First-principles data

Task: estimate the HSE result for neutral Ge on the Pt site (GePt) in Ca₂PtGe₂ [C2/m] (relative to the pure elements, supercell of 30 atoms) (remark: doubtful: it includes the strain energy of another functional's geometry).
Answer: ΔEf 1.7 eV

Q: What does GGA-PBEsol give for a neutral vacancy on the Fe sublattice (VFe) in Mg₂FeCo₃ [R-3m] (relative to the pure elements, supercell of 24 atoms)?
A: The ΔEf is 1.3 eV.